Task: estimate the DFT (r2SCAN) result for a (10-11)-cut slab of Zn2Sr (around 14 angstroms thick, outermost strontium swapped out for calcium).
Answer: calculated band gap 0.0 eV